| Formula | Symmetry | Case | Method | Remark | E_surf [J/m2] |
|---|---|---|---|---|---|
| ZrNi2Rh | P4/mmm | (111) surface plane | DFT (r2SCAN) | - | 2.23 |
| RuIn2 | P4/mmm | (101) surface | DFT (r2SCAN) | - | 1.22 |
| Cs16SF15 | Fm-3m | (110) surface plane | DFT (r2SCAN) | perhaps lowered by a distortion | 0.20 |
| InGa7N8 | Cm | (001) surface | DFT (r2SCAN) | - | 1.74 |
| Rb2KGdI6 | C2 | (130) surface plane | r2SCAN+rVV10 | - | 0.22 |
| LaMg4Al2 | Cmmm | (010) surface plane | DFT (r2SCAN) | - | 0.84 |
| Ta3Ru5B2 | P4/mbm | (310) surface plane | r2SCAN+rVV10 | - | 3.57 |
| BeCdGe2P4 | I-4 | (100) surface plane | DFT (r2SCAN) | - | 0.74 |
| Rh6AuIn5 | Cmmm | (132) surface plane | DFT (r2SCAN) | - | 1.42 |
| BiSc3Te2 | Cmcm | (011) surface | DFT (PBEsol) | - | 0.84 |
| MnCo2 | P-3m1 | (0001) surface | DFT (r2SCAN) | - | 2.15 |
| pseudobrookite-type CoTi2O5 | - | (100) surface plane | r2SCAN+U | - | 0.97 |
| MgCuSn | F-43m | (331) surface | DFT (r2SCAN) | - | 1.03 |
| Er3Mn2Co7 | R-3m | (10-11) surface | DFT (r2SCAN) | - | 1.86 |
| Na3Au2Bi3 | Cmcm | (021) surface plane | DFT (r2SCAN) | - | 0.34 |
| MgHfO3 | R3c | (0001) surface | r2SCAN+rVV10 | may be polar | 2.16 |
| AgCu16Hg8Si7Te24S8 | Cm | (010) surface plane | r2SCAN+rVV10 | - | 0.50 |
| CdHf4N3 | P6_3/mmc | (0001) surface plane | DFT (r2SCAN) | - | 1.51 |
| Au(NO2)(NO3)4 | P2_1/c | (110) surface plane | r2SCAN+rVV10 | - | 0.25 |
| PbGa2Te4 | Cccm | (011) surface plane | r2SCAN+rVV10 | - | 0.28 |
| KLa12Ag3Ge4S28 | P3 | (10-11) surface | DFT (r2SCAN) | may be polar | 0.68 |
| B2 ScRh | - | (110) surface plane | r2SCAN+rVV10 | - | 2.08 |
| δ-Ni2Al3 | - | (10-10) surface plane, spin polarisation off | DFT (r2SCAN) | - | 1.98 |
| Sc8Ti9InB36 | R-3m | (0001) surface plane | DFT (r2SCAN) | - | 3.06 |